r2SCAN+SOC gives HfZn4Zr (space group F-43m) a density of states within about 0.4 eV of the Fermi level of 0.915 states/eV per atom.